Calculated properties

Compound & Space group & System & Functional & Result \\
\hline
BiCuI4 & P4122 & - & r2SCAN+rVV10 & heat of formation -0.38 eV per atom \\
lead diselenite (PbSe$_2$O$_5$) & #14 & As substituting for Se (AsSe) & r2SCAN+rVV10, against HSE06's band edges & donor depth below E$_c$ 3.07 eV; defect acceptor level above the valence band edge 1.41 eV; distance of the deepest charge transition level from the closer band edge 1.41 eV \\